Calculated properties

HSE predicts that BaSb in No. 189 has a computed smallest direct gap of 1.158 eV.
GGA-PBEsol predicts that ordered CsMg0.5Zn0.5P in No. 115 (remark: doubtful) has a hole mass (harmonic mean over directions) of 0.359 m_e.
rev-vdW-DF2 predicts that Ti2ZrSe5Te in P3m1 (+3% biaxial strain in the (0001) plane, other dimensions held) (remark: doubtful: the average over energy may be far from the value at the Fermi level itself, and can even change the other way) has a density of states within about 0.2 eV of the Fermi level of 0.292 states/eV per atom.
r²SCAN gives NaSrHfNbO6 in F-43m (+1% biaxial strain in the (001) plane) a density of 5.963 g/cm³, a mean distance to the nearest neighbour of 2.166 Å, a shortest distance from Sr to its first shell of neighbours of 2.859 Å, a longest distance from Sr to its first shell of neighbours of 2.879 Å and a strain normal to the (001) plane of -0.411 %.
HSE predicts that InZnPO in No. 26 (under uniaxial strain of -1.5% in the [100] direction) (remark: doubtful) has a computed smallest direct gap of 0.370 eV.
GGA-PBEsol gives Bi in No. 62 (under 4 GPa) (remark: doubtful) a density of states within about 0.2 eV of the Fermi level of 0.392 states/eV per atom.
GGA-PBEsol predicts that Bi2Sr5OTe in No. 123 has a hole mass (harmonic mean over directions) of 0.157 m_e, a shear modulus (Hill average) of 24.46 GPa, a Young's modulus (Hill average) of 60.77 GPa, an elastic constant C11 of 80.57 GPa and an elastic constant C12 of 21.04 GPa.
r2SCAN+D3(BJ) gives C2H6Hg2O6S2 in No. 15 (under 4.5 GPa) a volume of 10.7 Å³ per atom.
GGA-PBEsol gives Li2LuMnSe4 in P2/m a formation energy of -1.15 eV per atom.
MEAM (force field) gives FeCr4 in No. 87 a bulk modulus of 190 GPa.
r2SCAN+D3(BJ) gives PS in No. 164 a density of 2.847 g/cm³, a mean distance to the nearest neighbour of 2.377 Å, a lattice constant a of 3.404 Å, a lattice constant c of 21.99 Å and a mean distance from the P site to its first shell of neighbours of 2.412 Å. In experiments on PS (α, C2/c), the density is 2.26 g/cm³.
PET-OMat-S (machine-learned potential) predicts that Ga2B3As3Sb2 in No. 44 has a volume of 19.5 Å³ per atom.